First-principles data

Ir1 Ni1 Y2(110) surface (No. 225), 11.9 Å film; DFT-r2SCAN; density of states within about 0.2 eV of the Fermi energy 0.532 states/eV per atom
Hf2 Pd1 Si2(100) surface (No. 12), 4.5 Å film; DFT-PBEsol; density of states within about 0.2 eV of the Fermi energy 0.674 states/eV per atom
In4 Pd1 Pt2, (101̄1)-cut slab, about 7 Å thick (on the ordered crystal's own axes); WC (remark: doubtful); density of states within about 0.2 eV of the Fermi energy 0.436 states/eV per atom
V3C (Cmcm); r²SCAN+rVV10; density of states within about 0.2 eV of the Fermi energy 0.480 states/eV per atom
Al5 Mg1 Sc4(101) surface (No. 123), 6.2 Å film; HSEsol; density of states within about 0.2 eV of the Fermi energy 0.566 states/eV per atom
Cu2 Si2 Yb1 (No. 139); r²SCAN+SOC; density of states within about 0.2 eV of the Fermi energy 1.995 states/eV per atom
Nb1 Pd2(100) surface (No. 139), 6.7 Å film; DFT-HSE06; density of states within about 0.2 eV of the Fermi energy 0.678 states/eV per atom
Ca2 Ga1 Pd2(100) surface (No. 15), 9.5 Å film; DFT-PBEsol; density of states within about 0.2 eV of the Fermi energy 0.487 states/eV per atom
Ba1 Ca1 Zn1 (No. 12); DFT-PBEsol; density of states within about 0.2 eV of the Fermi energy 1.225 states/eV per atom
CrCu8 (I4/mmm), (110) surface, 10.8 Å film; DFT-PBEsol; density of states within about 0.2 eV of the Fermi energy 0.436 states/eV per atom; spin polarization around the Fermi energy 1.22 %
P1 Pd1 Ti1(001) surface (No. 62), 7.3 Å film; DFT-PBEsol; density of states within about 0.2 eV of the Fermi energy 0.980 states/eV per atom
Al1 Mo1(100) surface (No. 129), 8.0 Å film; vdW-DF-cx; density of states within about 0.2 eV of the Fermi energy 0.904 states/eV per atom
Ba1 Pd2 Sb2, (100)-cut slab, about 7 Å thick; HSEsol; density of states within about 0.2 eV of the Fermi energy 0.473 states/eV per atom
Ag5 Au1(110) surface (No. 123), 8.2 Å film; TM (remark: doubtful); density of states within about 0.2 eV of the Fermi energy 0.322 states/eV per atom
Au3 Ba1 Bi3(0001) surface (No. 176), 9.6 Å film; DFT-HSE06; density of states within about 0.2 eV of the Fermi energy 0.293 states/eV per atom
B1 Ca1 Ir1(110) surface (No. 12), 10.9 Å film; DFT-r2SCAN; density of states within about 0.2 eV of the Fermi energy 0.290 states/eV per atom
Co2 Ir1 Rh1(100) surface (No. 119), 7.2 Å film; DFT-r2SCAN; density of states within about 0.2 eV of the Fermi energy 1.061 states/eV per atom; spin polarization around the Fermi energy -26.68 %; maximum atom-resolved spin moment 2.164 Bohr magnetons
As1 La2 Pd2 Si1(112̄0) surface (No. 187), 6.4 Å film; r²SCAN+SOC; density of states within about 0.2 eV of the Fermi energy 0.748 states/eV per atom
Co4 Sc5 Sn1(110) surface (No. 123), 8.7 Å film; DFT-r2SCAN; density of states within about 0.2 eV of the Fermi energy 0.537 states/eV per atom; spin polarization around the Fermi energy -16.96 %
Ge1 Pd1 Y2(100) surface (No. 11), 10.8 Å film; DFT-PBEsol; density of states within about 0.2 eV of the Fermi energy 0.372 states/eV per atom
Pt2AuZn6 (C2/m), (100) surface, 8.1 Å film; DFT-HSE06; density of states within about 0.2 eV of the Fermi energy 0.295 states/eV per atom
SrAuCuGe2 (I-4m2), (100) surface, 4.3 Å film; DFT-r2SCAN; density of states within about 0.2 eV of the Fermi energy 0.557 states/eV per atom
Mg1 Sc4 Y5(110) surface (No. 123), 7.3 Å film; DFT-r2SCAN; density of states within about 0.2 eV of the Fermi energy 2.034 states/eV per atom
MgScRhZn (F-43m), (110) surface, 11.3 Å film; DFT-r2SCAN; density of states within about 0.2 eV of the Fermi energy 0.664 states/eV per atom
Ge1 Pd1 Ti1 (No. 186); v2-sregTM; density of states within about 0.2 eV of the Fermi energy 0.385 states/eV per atom
Co1 Ru4, (0001)-cut slab, about 11 Å thick ({111} on the underlying cubic axes), with Ir for the outermost Ru; DFT-HSE06; density of states within about 0.2 eV of the Fermi energy 0.591 states/eV per atom; spin polarization around the Fermi energy -1.00 %; maximum atom-resolved spin moment 2.142 Bohr magnetons
Mo7 V5(100) surface (No. 12), 6.5 Å film; DFT-r2SCAN; density of states within about 0.2 eV of the Fermi energy 1.080 states/eV per atom
C2 Mn1 Y1(112̄0) surface (No. 194), 6.7 Å film; HISS; density of states within about 0.2 eV of the Fermi energy 0.143 states/eV per atom; spin polarization around the Fermi energy -76.71 %
Ca4 N1 Sn2, (001)-cut slab, about 7 Å thick (on the ordered crystal's own axes); MS-PBEl; density of states within about 0.2 eV of the Fermi energy 0.561 states/eV per atom
Cu1 Mn4 Ti5(110) surface (No. 123), 6.3 Å film; DFT-r2SCAN (remark: doubtful); density of states within about 0.2 eV of the Fermi energy 0.893 states/eV per atom; spin polarization around the Fermi energy -31.64 %; maximum atom-resolved spin moment 3.314 Bohr magnetons
NbZnGa (P4/nmm), (100) surface, 7.3 Å film; optB88-vdW; density of states within about 0.2 eV of the Fermi energy 0.660 states/eV per atom
Pt6 Zn5 Zr1(010) surface (No. 65), 12.0 Å film; DFT-PBEsol; density of states within about 0.2 eV of the Fermi energy 0.489 states/eV per atom